Task: estimate the transition-state theory on r2SCAN+rVV10 result for the reaction B-O-H* + Hf(NMe2)4 → B-O-Hf(NMe2)3* + HNMe2 (next cycle's ligand exchange; following O-H* + BCl3 → O-BCl2* + HCl and then O-BCl2* + H2O → O-BCl(OH)* + HCl and then O-BCl(OH)* + H2O → O-B(OH)2* + HCl; the grafted B is bonded to one O of the surface) on α-cristobalite SiO2(101) with 4.9 single silanols per nm² (1.63 nm² cell) (remark: this method missed its lab check on barriers; a lower path may exist; the products lie above the transition state).
Answer: common logarithm of the rate constant in s⁻¹ for the adsorbed reactant to cross the barrier at 100 °C 6.8, common logarithm of the rate constant in s⁻¹ for the adsorbed reactant to cross the barrier at 200 °C 8.0, common logarithm of the rate constant in s⁻¹ for the adsorbed reactant to cross the barrier at 300 °C 8.8 and common logarithm of the rate constant in s⁻¹ for the adsorbed reactant to cross the barrier at 400 °C 9.3

Task: estimate the transition-state theory on r2SCAN+rVV10 result for the reaction AsH2* + H* → AsH* + H2(g) (elimination from an adsorbed fragment; the group's H leaves with the other site's H, and its As atom bonds to that site) at the two atoms of one dimer (Si-AsH2 and Si-H) on H/Si(001)-(2×1), H-covered everywhere but the reaction site (2.36 nm² slab cell) (remark: not checked against measurements; a structure isn't fully relaxed).
Answer: log10 k (k in s⁻¹) at 400 °C -3.8, log10 k (k in s⁻¹) at 600 °C 0.5, log10 k (k in s⁻¹) at 800 °C 3.2 and log10 k (k in s⁻¹) at 1000 °C 5.1

Q: What does transition-state theory on r2SCAN+rVV10 give for the reaction SiCl2* → SiCl* + Cl* (decomposition of an adsorbed fragment; the group's Cl moves to a surface Ge atom that is bonded to its site) bridging neighbouring atoms of two dimers in one row (Si and Si) on otherwise clean Si0.5Ge0.5(001)-(2×1) coherently strained to Si (−2.0% strain) (2.36 nm² slab cell) (remark: this method missed its lab check on barriers; one random arrangement of the alloy; the reference surface relaxed to a lower form)?
A: The log10 k (k in s⁻¹) at 400 °C is 7.3, the log10 k (k in s⁻¹) at 600 °C is 8.5, the log10 k (k in s⁻¹) at 800 °C is 9.3 and the log10 k (k in s⁻¹) at 1000 °C is 9.8.